Compound; Space group; System; Method; Result
La5PtIn2; #55; -; r2SCAN meta-GGA; ρλ product along the least favorable axis 35.7 ×10⁻¹⁶ Ω m²
C6H12N2S2; #14; -; r2SCAN+rVV10; "b-axis hole mass mh,b 1.4 m0; effective mass of holes at 6° to the ab-plane normal 2.7 m0; effective hole mass along a direction 6° from the a axis 3.5 m0"
Tl2AgVCl6; #12; -; r2SCAN+U+rVV10 shifted to the HSE06 gap; "index of refraction at 589 nm along a principal axis tilted 4° from a 2.02; index of refraction for b-polarized light (589 nm) 2.02; RI at 589 nm (close to the ab-plane normal) 2.08"
Rb4GaBr7; #5; -; r2SCAN+rVV10; "effective hole mass along a direction 2° from the a axis 8.7 m0; b-axis hole mass mh,b 36 m0"
Ti2ZnGe3; #38; -; r2SCAN meta-GGA; average imaginary part of the interband relative permittivity (800–2500 nm) 29
Fe3Cr2Sb(PO4)6; #1; -; r2SCAN+U; E_form -2.19 eV atom⁻¹
SrY2Zn3; #123; -; r2SCAN meta-GGA; "number of electrons in occupied 4d states per Y atom 2.6; DOS-weighted average of E − EF over occupied Y 4d states -1.66 eV; number of electrons in occupied 3d states per Zn atom 10; DOS-weighted average of E − EF over occupied Zn 3d states -7.19 eV"
La2Mg4FeRh; #38; -; r2SCAN meta-GGA; "average net Bader charge per La atom 1.04 e; average net Bader charge per Mg atom 1.00 e; average net Bader charge per Fe atom -2.85 e; average net Bader charge per Rh atom -3.23 e"
Mn8N; #139; -; r2SCAN meta-GGA; "unscreened free-carrier plasma energy ħω_p 3.35 eV; lowest plasmon energy ħω_pl 14.61 eV; total solar absorptance of an opaque surface 51 %; luminous transmittance of a 10 nm thick film 35 %; spectral width of the hyperbolic regime 0.00 eV; average imaginary part of the interband relative permittivity (800–2500 nm) 23"
ScRhGa; #62; -; r2SCAN meta-GGA; "abs. cross section per particle volume (small sphere in water, 400–700 nm) 14 μm²/μm³; abs. cross section per particle volume (small sphere in water, 700–1350 nm) 5.3 μm²/μm³"
V3Cr2Pd; #123; -; r2SCAN meta-GGA; E_form -0.05 eV atom⁻¹
La2FeN3; Immm; -; r2SCAN meta-GGA; largest magnetic moment from the spin density integrated over an atomic sphere 2.33 μ_B
Sc2Pt2SbAs; #6; antimony-121 Mössbauer spectra; r2SCAN meta-GGA; average isomer shift relative to InSb 2.09 mm/s
RbNp(AsO4)2; R-3; -; r2SCAN meta-GGA; in-plane (ab) hole effective mass 13 m0
Y3ZnAl3Ge2; P-62m; -; r2SCAN meta-GGA; "rigidity modulus 52.0 GPa; modulus of elasticity 130 GPa; Poisson ratio (ν) 0.25; mass density 5.16 g cm⁻³; inverse volume compressibility 85.7 GPa; AU 0.43"
Sc3Ru2RhGa3; #189; -; r2SCAN meta-GGA; E_form -0.69 eV atom⁻¹
Co4RhIr; #71; -; r2SCAN meta-GGA; net spin moment 1.58 μ_B/atom
AgSn2BrCl4; #12; -; HSE06 hybrid DFT; "calculated smallest direct gap 3.46 eV; calculated energy gap including spin-orbit interaction 3.22 eV; calculated lowest direct energy gap with spin–orbit effects 3.39 eV"
Ni12ZnB5; Immm; -; r2SCAN meta-GGA; average volume per atom 9.1 Å³ per atom
Tl3PmDy2S6; #12; -; r2SCAN+rVV10; E_form -1.72 eV atom⁻¹
E-Mg3Cr2Al18; -; -; r2SCAN meta-GGA; "electric field gradient Vzz at Cr -1.53 ×10²¹ V/m²; EFG asymmetry (Cr) 0.00; Cr NQCC (absolute value) 5.54 MHz; highest Cr NQR frequency 2.77 MHz"
In5Sn; R32; -; r2SCAN meta-GGA; "imaginary dielectric function ε2 (interband only) at 3 eV 4.0; imaginary dielectric function ε2 (interband only) at 5 eV 1.0"
YHf4S8; #166; -; r2SCAN meta-GGA; "imaginary dielectric function ε2 (interband only) at 0.5 eV 9.4; imaginary dielectric function ε2 (interband only) at 0.75 eV 7.7; imaginary dielectric function ε2 (interband only) at 1 eV 2.6; imaginary dielectric function ε2 (interband only) at 1.25 eV 0.85; imaginary dielectric function ε2 (interband only) at 1.5 eV 0.59; imaginary dielectric function ε2 (interband only) at 2 eV 1.2"
Hf4AuC3; #194; -; r2SCAN meta-GGA; density of states at the Fermi level 0.46 per eV per atom
La3SbAsO; #11; -; r2SCAN+rVV10; calculated energy gap including spin-orbit interaction 0.00 eV
SrFeNiAs2; #119; -; r2SCAN meta-GGA; "Sr 4d projected DOS at the Fermi level (states/eV per Sr atom) 0.21; Fe 3d projected DOS at the Fermi level (states/eV per Fe atom) 0.65; Ni 3d projected DOS at the Fermi level (states/eV per Ni atom) 0.66; As 4s projected DOS at the Fermi level (states/eV per As atom) 0.016; As 4p projected DOS at the Fermi level (states/eV per As atom) 0.33"
Ag2ZrF8; #164; -; r2SCAN meta-GGA; net spin moment 0.00 μ_B/atom
Nb3Mo5; #44; -; r2SCAN meta-GGA; ρλ product along the least favorable axis 11.6 ×10⁻¹⁶ Ω m²
YBi3Mo2O12; C2/c; -; r2SCAN meta-GGA; "average Bader volume of Y 12.8 Å³; average Bader volume of Bi 17.9 Å³; average Bader volume of Mo 10.1 Å³; average Bader volume of O 14.5 Å³"
Cs2NiCo3F12; #12; -; r2SCAN+U; electron effective mass 8.90 m0
SrLa4N5; #71; -; r2SCAN meta-GGA; "free-carrier plasma frequency 1.63 eV; √⟨v_F²⟩ 1.69 ×10⁵ m/s; product of electrical resistivity ρ and carrier mean free path λ 34.7 ×10⁻¹⁶ Ω m²; lowest plasma frequency ωp 1.14 eV; max. plasma freq. 2.29 eV; product of bulk resistivity and mean free path (ρ0λ) along the optimal axis 18.8 ×10⁻¹⁶ Ω m²"
SrLa2Ag2Al7; #166; -; r2SCAN meta-GGA; "abs. cross section per particle volume (small sphere in water, 400–700 nm) 13 μm²/μm³; abs. cross section per particle volume (small sphere in water, 700–1350 nm) 3.9 μm²/μm³"